Calculated properties

When an O vacancy near the interface of amorphous ZrO2 on amorphous Al2O3 (5.4 Å into the amorphous ZrO2 from interface 1, at a site bonded to 3 Zr) is calculated with HSE06 (remark: one site in one model; the glass itself may hold the carrier; a lower structure may be missing; this method missed its lab check), the (+2/0) charge transition level above the a-ZrO2 VBM is 4.11 eV, the E_C − E_t (+2/0, a-ZrO2) is 0.95 eV, the (+2/0) charge transition level above the a-Al2O3 VBM is 4.14 eV and the E_C − E_t (+2/0, a-Al2O3) is 1.30 eV.